Simulation summary

Ag substituting for Ta in amorphous TaC, mean over sites by PBEsol on r2SCAN geometries (remark: not checked against measurements; a learned potential made the glass; some hops differ from the host atom's; only 2 sites gave a value; sites were chosen for an easy hop of the host's atom) => binding energy to a neighboring Ta vacancy (positive = attractive) 0.04 eV
In substituting for Ta in amorphous Ta50C25N25, mean over sites by DFT-r2SCAN (remark: not checked against measurements; a learned potential made the glass; only 1 site gave a value; sites were chosen for an easy hop of the host's atom) => binding energy to a neighboring Ta vacancy (positive = attractive) 0.66 eV, Em into a neighbouring V_Ta 0.17 eV, Q − Q_self for the vacancy hop, with Ta as the self-diffusing atom (barrier difference less binding) -2.24 eV
B on Ta's site in amorphous Ta4N, mean over sites by DFT-r2SCAN (remark: not checked against measurements; a learned potential made the glass; some hops differ from the host atom's; sites were chosen for an easy hop of the host's atom) => binding energy to a neighboring Ta vacancy (positive = attractive) -0.58 eV, Q − Q_self for the vacancy hop, with Ta as the self-diffusing atom (barrier difference less binding) 0.85 eV
Cu substituting for Ta in amorphous Ta50N32O18, mean over sites by RPBE on r2SCAN geometries (remark: not checked against measurements; a learned potential made the glass; only 2 sites gave a value; sites were chosen for an easy hop of the host's atom) => binding energy to a neighboring Ta vacancy (positive = attractive) -0.05 eV
Sb substituting for Ta in amorphous Ta50C25N25, mean over sites by RPBE on r2SCAN geometries (remark: not checked against measurements; a learned potential made the glass; some hops differ from the host atom's; only 1 site gave a value; sites were chosen for an easy hop of the host's atom) => binding energy to a neighboring Ta vacancy (positive = attractive) 0.43 eV, Q − Q_self for the vacancy hop, with Ta as the self-diffusing atom (barrier difference less binding) -0.73 eV
Zn substituting for Ta in amorphous Ta75Si25, mean over sites by RPBE on r2SCAN geometries (remark: not checked against measurements; a learned potential made the glass; sites were chosen for an easy hop of the host's atom) => binding energy to a neighboring Ta vacancy (positive = attractive) 0.18 eV
Y substituting for Ta in amorphous Ta50C25N25, mean over sites by RPBE on r2SCAN geometries (remark: not checked against measurements; a learned potential made the glass; only 1 site gave a value; sites were chosen for an easy hop of the host's atom) => binding energy to a neighboring Ta vacancy (positive = attractive) 0.38 eV, Em into a neighbouring V_Ta 0.93 eV, Q − Q_self for the vacancy hop, with Ta as the self-diffusing atom (barrier difference less binding) -1.06 eV